{"formula": "La7Cu8RhO16", "sg": "P-1", "xc": "r²SCANh", "volume [Å³/atom]": 17.1}